{"compound": "otherwise H-terminated Si(001)-2×1", "system": "band of the Ge-B stretch of BH2 bonded to Ge and Si (mixed with the bend of SiH bonded to B and two Si; one mode per cell) at the reacting site after the step BH3(g) → BH2* + H* (at the two atoms of one dimer (bare Si and bare Ge)), cell area 2.4 nm²", "method": "GGA-PBEsol", "remark": "not checked against measurements; the product may have lower forms", "IR intensity per cell from the dynamic dipole normal to the surface [km/mol]": 0.2}
{"compound": "α-cristobalite SiO2(101) with 4.9 single silanols per nm²", "system": "band of the O-H stretch of OH bonded to Si (2 modes per cell) at the reacting site before the step Mo(CO)6 → Mo(CO)5* + CO, 1.6 nm² cell", "method": "GGA-PBEsol", "remark": "not checked against measurements; rough, from few k-points", "per-cell infrared absorption intensity summed over x and y in the surface plane [km/mol]": 810}
{"compound": "bare β-Si3N4(0001)", "system": "band of the antisymmetric C-H stretch of CH3 bonded to C (6 modes per cell) at the reacting site after the step Hf(NEtMe)4 → Hf(NEtMe)3* + NEtMe*, 1.5 nm² cell", "method": "rev-vdW-DF2", "remark": "not checked against measurements; the product may have lower forms", "IR intensity per cell from the dynamic dipole normal to the surface [km/mol]": 15}